DFT results

The band of the bend of OH bonded to Hf and Si (one mode per cell) at the reacting site before the step O-HfCl3* + Me2NNH2 → O-HfCl2(NHNMe2)* + HCl (earlier: HfCl4 binds at O-H and loses Cl as HCl) on hydroxylated α-cristobalite SiO2(101) (single silanols, 4.9 OH/nm²) (1.6 nm² surface cell) was studied in PBEsol (remark: not checked against measurements; rough, from few k-points), where its infrared intensity (per cell, summed over both in-plane directions) equals 120 km/mol.